Simulation summary

A neutral missing Bi atom (VBi) (site 3 of 4) in Ge2Bi2Te5 (space group P1, No. 1) (36-atom supercell, referenced to the pure elements) was studied in HSE06 (remark: doubtful: it includes the strain energy of another functional's geometry), where its defect formation energy equals 1.40 eV.

Within HSE06, As substituting for Sb in Mg8LaSb6 (space group R-3) (1 in 12) is found to have a density of states within about 0.4 eV of the Fermi level of 0.196 states/eV per atom.

A Sb dopant on a Pb site (SbPb) (9-fold site) in Th5Pb4 (space group P63/mcm, No. 193) (substituted fraction x = 1/16) was studied in r2SCAN, where its lattice constant a equals 9.814 Å, its lattice constant c equals 6.643 Å, its mean distance from the doped site to its 9 nearest neighbours equals 3.411 Å and its change in volume per atom equals -0.417 %.

The (11-20) surface plane of Ta2TiSiC4 (space group P3m1, No. 156) (8.2-Å-thick slab) was studied in LDA, where its calculated band gap equals 0.00 eV.

Within r2SCAN+rVV10, the (110) surface plane of TaNi4Al5 (space group P4/mmm, No. 123) (8.0-Å-thick slab) is found to have a calculated band gap of 0.00 eV.

The (0001) surface of BaPb3 (space group R-3m) (22.9 Å film) was studied in optB88-vdW, where its work function equals 3.21 eV.

The (110) surface plane of CsLiSeO4 (space group F-43m, No. 216) (8.6-Å-thick slab) was studied in r2SCAN+rVV10, where its electron affinity equals 2.56 eV.

Within PBEsol, TiIr2Ga (space group I4/mmm, No. 139) is found to have an elastic constant C33 of 375.3 GPa, an elastic constant C44 of 118.6 GPa, a Poisson's ratio (Hill average) of 0.306, a longitudinal speed of sound in a polycrystal of 5.250 km/s, a transverse speed of sound in a polycrystal of 2.775 km/s and an elastic Debye temperature of 382.1 K.

SnGe8C (space group R3m, No. 160) was studied in r2SCAN+rVV10, where its density of states within about 0.2 eV of the Fermi level equals 0.077 states/eV per atom.

A neutral missing H atom (VH) (site 2 of 3) in LiH3Se2O6 (space group P1, No. 1) (calculated in a cell of 72 atoms) was studied in DD-r2SCANH, where its calculated gap between filled and empty levels equals 4.001 eV, its net spin moment of the cell equals 1 μB and its largest spin moment on one atom equals 0.354 μB.

An Al dopant on a Pt site (AlPt) in PtPd4InGe (space group P4/mmm, No. 123) (substituted fraction x = 1/4) was studied in r2SCAN, where its lattice constant a equals 4.046 Å, its lattice constant c equals 6.914 Å, its mean distance from the doped site to its 12 nearest neighbours equals 2.818 Å and its change in volume per atom equals 0.025 %.

A neutral Sr vacancy (site 2 of 3) in Sr3Mn2FeO9 (space group P3m1) (45-atom cell, from the pure elements) was studied in HSE06 (remark: doubtful: it includes the strain energy of another functional's geometry), where its defect formation energy equals 9.84 eV.